DFT results

Q: What does r2SCAN give for a sheet of MnFeCl4?
A: The computed band gap is 0.00 eV.